First-principles data

Task: estimate the DFT-PBEsol result for MnCu<sub>4</sub>Hg<sub>5</sub> [No. 123] (+2.4% biaxial strain in the (001) plane, other dimensions held) (remark: doubtful).
Answer: strain energy E<sub>s</sub> 11.27 meV/atom

Task: estimate the PET-MAD-S 1.6 (machine-learned potential) result for LiCu<sub>2</sub>AgZrSe<sub>4</sub> [No. 111] (+1.5% shear strain between [001] and [100]).
Answer: strain energy E<sub>s</sub> 0.154 meV/atom and shear component of the stress tensor 0.182 GPa